{"formula": "V_O with added Se near the a-SiO2/a-InGaZnO4 interface", "case": "1.3 Å into the a-InGaZnO4 from interface 1", "xc": "DFT-HSE06", "remark": "one site in one model; a metastable level; the glass itself may hold the carrier; the passivant doesn't stay bonded at the defect; includes a wider rearrangement of the stack; an unsure charge correction; this method missed its lab check", "Fermi level above the amorphous InGaZnO4 VBM at which charge states +6 and +5 have equal formation energy [eV]": 2.25, "Fermi level above the amorphous InGaZnO4 VBM at which charge states +5 and +4 have equal formation energy [eV]": 0.59}